Computed values

Formula  Space group  Case  Method  Theoretical band gap [eV]
BAl₂N₃  Imm2  -  r²SCAN  3.60
HgGa₄Sb₄S  R3m  -  PBE0  1.08
ordered Mg₀.₅Cd₀.₅Se₀.₇₅Te₀.₂₅  Pm  -  HISS  2.29
NaCaAt3  P63/mmc  at 3 GPa  r2SCAN+D4  2.06
Ba3Al2Zn  P4/mmm  -  HISS+SOC  0.00
TeAsBr  P3m1  on the lattice of TeAsCl  r2SCAN+D3(BJ)  0.97
LaCuIn  P6₃/mmc  -  AM05  0.00
C₂Cl₄S₂  P2₁/c  -  HSE06+D3(BJ)  4.29
2H delafossite copper aluminum dioxide  -  -1.2% biaxial strain in the (11-20) plane  r2SCANh  3.31
Hf₃CN₂  Immm  -  optB88-vdW  0.00
ordered Rb₀.₅K₀.₅Se₀.₅S₀.₅  P3m1  -  LDA (VWN)  0.87
ordered Cs₀.₅Na₀.₅AgTe  P3̄m1  -  DD-r2SCANH  1.44